Compound; System; Functional; Remark; Result
dehydrated a-SiO2 (strained, exposed Si sites, 1.4 free OH nm⁻²); C atom (bonded to 2 H, C and Ru) of intact adsorbed (2,4-dimethylpentadienyl)(ethylcyclopentadienyl)ruthenium, 0.69 nm⁻² coverage; r²SCAN ΔSCF on r²SCAN+rVV10 geometries; "not checked against measurements; one small patch, and a learned potential made the glass; the surface is metastable, as it has a lower form"; "core-level C 1s binding-energy shift (relative to C bonded to 2 H, C and Ru in gaseous Ru(EtCp)(dmpd)) 1.37 eV; initial-state part of the C 1s shift (relative to C bonded to 2 H, C and Ru in gaseous Ru(EtCp)(dmpd)) 2.09 eV; final-state (screening) part of the C 1s shift (relative to C bonded to 2 H, C and Ru in gaseous Ru(EtCp)(dmpd)) -0.72 eV"
bare Ru(0001); C atom (bonded to H and 2 C, and to Ru of the surface) of intact adsorbed acetylacetone (enol), coverage 0.99 per nm²; r²SCAN ΔSCF on r²SCAN+rVV10 geometries; not checked against measurements; "core-level C 1s binding-energy shift (relative to C bonded to H and 2 C in gaseous Hacac, after adding the adsorbate-free surface's work function) -0.67 eV; initial-state part of the C 1s shift (relative to C bonded to H and 2 C in gaseous Hacac, after adding the adsorbate-free surface's work function) 2.14 eV; final-state (screening) part of the C 1s shift (relative to C bonded to H and 2 C in gaseous Hacac, after adding the adsorbate-free surface's work function) -2.81 eV"
amorphous HfO2 with 6.7 OH groups/nm²; "C atom (bonded to H and 2 N; C-N 1.33 to 1.35 Å) of intact adsorbed 1,2,4-triazole, 0.84 nm⁻² coverage"; PBEsol ΔSCF on r²SCAN+rVV10 geometries; "not checked against measurements; one small patch, and a learned potential made the glass; less sure, as electrons probably drifted into a level that the hole pulls down"; core-level C 1s binding-energy shift (relative to C bonded to H and 2 N in gaseous triazole, 1.32 and 1.36 Å from its heavy neighbours) -0.98 eV
bare α-Al2O3(0001); "C atom (bonded to 3 H and N; one of 4 alike) of intact adsorbed SiMe2(NMe2)2, coverage 0.73 per nm²"; PBEsol ΔSCF on r²SCAN+rVV10 geometries; "not checked against measurements; at best metastable, as a reacted form is lower"; C 1s binding energy shift relative to C bonded to 3 H and one N in gas-phase SiMe2(NMe2)2 0.37 eV
pristine molybdenum (110) substrate; "C atom (in CO; bonded to O, and to 3 Mo of the surface) of reacted COS (split into CO (on Mo) and S (on Mo)), 0.89 nm⁻² coverage"; PBEsol ΔSCF on r²SCAN+rVV10 geometries; "not checked against measurements; other products may be lower"; C 1s CLS with the bare substrate's work function added, vs. gaseous COS (C site bonded to O and S) -5.57 eV